At the DFT (r2SCAN) level, Pd7Se2 (space group P21/c) shows a bulk modulus B of 145 GPa.
At the r²SCAN+U level, Ca8Fe5W3O24 (space group P-1) shows a bulk modulus B of 164 GPa.